With DFT-r2SCAN, we obtain for an Pt atom dissolved interstitially in amorphous Ru₇₀Ta₃₀ (relaxed from the largest voids, site-averaged) (remark: a learned potential made the glass) a Bader charge of Pt (at the easiest hop's saddle) of -1.04 e, a Bader volume of Pt (at the easiest hop's saddle) of 18.9 Å³, a magnetic moment of Pt (at the easiest hop's saddle) of 0 μB and a distance from Pt to its nearest atom (at the easiest hop's saddle) of 2.52 Å.
Calculations on Pt migration by the vacancy mechanism in Nb2N (space group P-31m) (on Nb's site, paired with a vacancy of Nb) with DFT-r2SCAN yield a Bader charge of Pt (in the lowest state) of -0.84 e, a magnetic moment of Pt (in the lowest state) of 0 μB, a relaxation volume (in the lowest state) of -3.8 Å³, a shortest Pt-N distance (in the lowest state) of 2.26 Å and a shortest Pt-Nb distance (in the lowest state) of 2.71 Å.
With r2SCAN on r2SCAN+rVV10 geometries, we obtain for a surface Pt atom (bonded to 9 Pt, and to F of the adsorbate; 0.1 Å above the adsorbate-free surface's top heavy atom) beside the adsorbed product of the step WF6 → WF5* + F* on clean (111) surface of platinum (surface coverage 0.94 nm⁻²) (remark: the program warned about the relaxation's electronic state; the product may have lower forms) a Bader charge of Pt (ground state) of 0.31 e and a Bader charge of Pt (with the core hole, counting its charge) of 0.29 e.
Calculations on Si-site Pt in 4H-silicon carbide (space group P6₃mc) (4H polytype, charge +2, on the Si site with 4 C at 1.89 to 1.90 Å, atom: Pt with 4 C at 2.00 to 2.03 Å, part of the defect) with DFT-r2SCAN yield a Bader charge of Pt (ground state) of 0.41 e.